Computed values

trigonal ordered SbSeBr0.25Cl0.75 (space group P3m1), -2.4% [1-100] uniaxial strain by HSE06+D3(BJ) => theoretical min. direct gap 1.482 eV
trigonal Br6GeTlY (space group P312) by PBEsol => theoretical min. direct gap 3.303 eV
rhombohedral Ba2LaO6Ta (space group R-3), +2.4% [1-100] uniaxial strain by ωB97X (remark: doubtful: the cells may differ in a second way, such as a distortion that only some of them made, so their differences needn't come from the stated change) => theoretical min. direct gap 10.29 eV
trigonal ordered Mg0.5Zn0.5Se (space group P3m1), external pressure of 1.5 GPa by HSE06 => theoretical min. direct gap 2.859 eV